| Compound | System | Method | Remark | Result |
|---|---|---|---|---|
| amorphous TiSi2O6 | one Cl2 molecule, at one cell's bottleneck, in a ring of 4 Ti, 5 Si and 9 O atoms, centred 2.2 Å from the nearest atom of the undisturbed glass, closest contact Cl to O 2.61 Å | transition-state theory on r2SCAN+rVV10 | not checked against measurements; a learned potential made the glass; bonds of the glass change; for the intact gas, which may also react with the glass; counted from a lower form of the glass; a lower path may be missing; uncertain by an order of magnitude or more; a real film may be far more permeable | log₁₀ gas permeability in mol·m/(m²·s·Pa), that cell, dilute limit, 200 °C -39.1; log₁₀ gas permeability in mol·m/(m²·s·Pa), that cell, dilute limit, 400 °C -32.2; log₁₀ gas permeability in mol·m/(m²·s·Pa), that cell, dilute limit, 900 °C -25.1 |
| amorphous Y₂Si₂O₇ network | one N2 molecule, at one cell's bottleneck, in a ring of 2 Y, 3 Si and 5 O atoms, centred 1.71 Å from the nearest atom of the undisturbed glass, closest contact N to O 2.18 Å | transition-state theory on r2SCAN+rVV10 | not checked against measurements; a learned potential made the glass; uncertain by an order of magnitude or more; a real film may be far more permeable | log₁₀ gas permeability in mol·m/(m²·s·Pa), that cell, dilute limit, 25 °C -58.9; log₁₀ gas permeability in mol·m/(m²·s·Pa), that cell, dilute limit, 200 °C -42.9; log₁₀ gas permeability in mol·m/(m²·s·Pa), that cell, dilute limit, 400 °C -34.8; log₁₀ gas permeability in mol·m/(m²·s·Pa), that cell, dilute limit, 900 °C -26.5 |